Calculated properties

At the r2SCAN level, the (110) surface of Ta5Fe [P4/mmm] (9.0 Å film) shows a total magnetic moment per atom of 0.12 Bohr magnetons per atom.

According to MS-PBEl, the tetragonal Mn1 Sb1 Ti1(100) surface [No. 129] (10.2 Å film) (remark: doubtful) has a total magnetic moment per atom of 0.20 Bohr magnetons per atom.

At the HSE06 level, triclinic Fe5 Ni1 [No. 2] shows a total magnetic moment per atom of 2.60 Bohr magnetons per atom.

According to r2SCAN, a (001)-oriented slab of C2 Nb2 V1 (about 11 Å thick (on the ordered crystal's own axes), with Cr for the outermost V) has a total magnetic moment per atom of 0.37 Bohr magnetons per atom.

According to PBEsol, the (110) surface of Y3Co2Zn [P4/mmm] (9.4 Å film) has a total magnetic moment per atom of 0.00 Bohr magnetons per atom.

According to PBEsol, tetragonal Al1 Fe1 La2 O6 [No. 87] (remark: not the ground state) has a total magnetic moment per atom of 0.50 Bohr magnetons per atom.

According to PBEsol, the (100) surface of FePt3 [I4/mmm] (5.8 Å film) has a total magnetic moment per atom of 1.03 Bohr magnetons per atom.

At the LDA level, the tetragonal Br2 Cl4 Cs2 V1(101) surface [No. 139] (11.9 Å film) shows a total magnetic moment per atom of 0.11 Bohr magnetons per atom.

According to mBEEF, monoclinic Co1 Fe4 Pt1 [No. 10] has a total magnetic moment per atom of 2.33 Bohr magnetons per atom.

At the HSE06 level, orthorhombic O7 Rh1 Y3 [No. 20] shows a total magnetic moment per atom of 0.18 Bohr magnetons per atom.

According to r2SCAN, the rhombohedral Co2 Fe1 Ni1(11$\bar{2}$0) surface [No. 160] (4.9 Å film) has a total magnetic moment per atom of 1.90 Bohr magnetons per atom.

According to PBEsol, TaCo8 [I4/mmm] has a total magnetic moment per atom of 1.09 Bohr magnetons per atom.

At the MS-PBEl level, the (110) surface of ZrNb4Mn5 [P4/mmm] (8.6 Å film) shows a total magnetic moment per atom of 0.44 Bohr magnetons per atom.

According to rVV10, a sheet of CuRuBr6 [C2/m] (2 layers) has a total magnetic moment per atom of 0.36 Bohr magnetons per atom.

According to TM, the cubic Fe1 Ga1 Mn1 Ni1(110) surface [No. 216] (8.0 Å film) has a total magnetic moment per atom of 1.25 Bohr magnetons per atom.

At the HSE06 level, the tetragonal Al1 Fe2(110) surface [No. 141] (6.3 Å film) shows a total magnetic moment per atom of 1.90 Bohr magnetons per atom.

According to r2SCAN, the rhombohedral Ge1 Ni1 O3(11$\bar{2}$0) surface [No. 148] (4.9 Å film) has a total magnetic moment per atom of 0.40 Bohr magnetons per atom.

According to r2SCAN+rVV10, orthorhombic chromium antimony trisulfide [No. 62] has a total magnetic moment per atom of 0.60 Bohr magnetons per atom.

At the HSE06 level, CePd2In [P63/mmc] shows a total magnetic moment per atom of 0.19 Bohr magnetons per atom.

At the PBEsol+U level, the trigonal F6 Ni1 Sn2(10$\bar{1}$0) surface [No. 147] (10.1 Å film) shows a total magnetic moment per atom of 0.22 Bohr magnetons per atom.

At the r2SCAN level, Ni3AgCoCuSn2 [Pm] shows a total magnetic moment per atom of 0.23 Bohr magnetons per atom.

According to LDA, the orthorhombic Fe2 Mn1 Ni3(010) surface [No. 38] (6.9 Å film) has a total magnetic moment per atom of 1.66 Bohr magnetons per atom.

At the LDA level, the hexagonal Co2 Ni1 Ru1(11$\bar{2}$0) surface [No. 187] (7.7 Å film) shows a total magnetic moment per atom of 0.99 Bohr magnetons per atom.

At the PBEsol level, the monoclinic Cr2 S4 Zr1(001) surface [No. 12] (16.2 Å film) shows a total magnetic moment per atom of 0.84 Bohr magnetons per atom.

At the PBEsol level, the (100) surface of MnCo3 [I4/mmm] (6.9 Å film) shows a total magnetic moment per atom of 1.66 Bohr magnetons per atom.

According to r2SCAN, the monoclinic Cu1 Ni2(001) surface [No. 15] (4.0 Å film) has a total magnetic moment per atom of 0.51 Bohr magnetons per atom.

According to HSE12, the orthorhombic sodium nickel oxide(100) surface [No. 59] (8.4 Å film) has a total magnetic moment per atom of 0.42 Bohr magnetons per atom.

According to mTASK, cubic Co1 Ir1 Sc1 Sn1 [No. 216] has a total magnetic moment per atom of 0.28 Bohr magnetons per atom.

At the LDA level, a 2D sheet of monoclinic Pt1 Se10 Sn2 V2 [No. 8] (2 layers) (remark: not the ground state) shows a total magnetic moment per atom of 0.11 Bohr magnetons per atom.

According to HSE06, the monoclinic gadolinium disulfide(001) surface [No. 14] (15.5 Å film) has a total magnetic moment per atom of 2.33 Bohr magnetons per atom.

At the mBEEF level, tetragonal Ge1 O4 V1 [No. 109] shows a total magnetic moment per atom of 0.17 Bohr magnetons per atom.

According to PBEsol, the hexagonal Fe2 Ge1(10$\bar{1}$0) surface [No. 189] (5.7 Å film) has a total magnetic moment per atom of 1.46 Bohr magnetons per atom.